Simulation summary

compound	space group	system	functional	work function Φ [eV]
monoclinic V3W6Mo2(510) surface	C2/m, no. 12	-	DFT (r2SCAN)	4.21
SmReCo	Imma	(103) surface	DFT (r2SCAN)	3.50
monoclinic Co3TiO8(111) surface	P2_1/c, no. 14	-	DFT (r2SCAN)	7.20
monoclinic Ti5VC4(11-2) surface	C2/m, no. 12	-	DFT (r2SCAN)	3.78
triclinic K2GeH2(010) surface	P-1, no. 2	-	DFT (r2SCAN)	2.14
hexagonal Ti3GeN2(10-12) surface	P6_3/mmc, no. 194	-	DFT (r2SCAN)	3.52
Hf3W2Si3B	P63/mcm	(10-10) surface	DFT (r2SCAN)	4.79
orthorhombic Ti3Ru2OsP3(230) surface	Pnma, no. 62	-	r2SCAN+rVV10	4.39
tetragonal NbW2(114) surface	I4/mmm, no. 139	-	DFT (r2SCAN)	3.90
orthorhombic YB2C2(001) surface	Pbam, no. 55	-	DFT (r2SCAN)	2.89
AgTe2	P-3m1	(10-10) surface	r2SCAN+rVV10	4.61
trigonal Mo5Ru(11-20) surface	P-3m1, no. 164	-	r2SCAN+rVV10	4.72